DFT results

| crystal | case | method | result |
|---|---|---|---|
| m-HfO2 | (Y_Hf–W_Hf) defect complex, charge -1, spin 1, about C1 symmetry, nucleus: Hf with 7 O at 2.00 to 2.29 Å, 3.4 Å from the atom with the most spin | DFT-HSE06 | Voronoi atomic spin population ρ 0.011 electrons; d-orbital spin population in the atom's PAW sphere 0.010 electrons |
| beta-SiC | (Vac_Si–C_Si) defect complex, 3C polytype, charge -1, spin 3/2, about Cs symmetry, nucleus: C with 1 C at 1.57 Å and 2 Si at 1.89 Å, with the most spin | r2SCAN on HSE06 geometries | Voronoi atomic spin population ρ 0.717 electrons |